Calculated properties

At the DFT (PBEsol) level, the (100) surface of GdCo2B2C (I4/mmm) (7.0 Å film) shows a surface energy of 2.5 J/m².
According to PET-OMat-S (machine-learned potential), the (100) surface of In₅P₂AsSb₂ (#44) (4.4 Å thin film) has a surface energy of 0.3 J/m².